{"compound": "α-titanium", "space_group": "No. 194", "system": "(0001) plane strained biaxially by +1.6%", "method": "MEAM (force field)", "energy relative to the unstrained cell [meV/atom]": 5.055, "mean in-plane stress, positive in tension [GPa]": 2.781}
{"compound": "Sc2ZrAs2S2", "space_group": "Pmmm", "system": "+3% biaxial strain in the (010) plane, other dimensions held", "method": "SevenNet-l3i5 (machine-learned potential)", "energy relative to the unstrained cell [meV/atom]": 22.91, "mean in-plane stress, positive in tension [GPa]": 5.274}